Computed values

[HSE06@PBE] Na2H3CO4F [P21/m], under biaxial strain of -1% in the (010) plane: calculated smallest valence-to-conduction band gap at the same k-point = 7.257 eV